Calculated properties

Q: What does DFT-r2SCAN give for a (110) thin film of GaAu2Zr (thickness t ≈ 9 Å)?
A: The vacuum work function is 4.68 eV.

Task: estimate the DFT-PBEsol result for Ga2CuPd3(110) in P4/mmm (6.6 Å thin film).
Answer: surface energy per unit area 1.11 J/m²

Task: estimate the DFT-PBEsol result for Bi2In6Au in P2/m.
Answer: formation enthalpy -0.02 eV/atom

Task: estimate the PET-OMat-S (machine-learned potential) result for a neutral Na vacancy (V_Na) (site 2 of 2) in AgNa4I5 in R-3m (relative to the pure elements, supercell of 30 atoms).
Answer: formation energy E_f 2.39 eV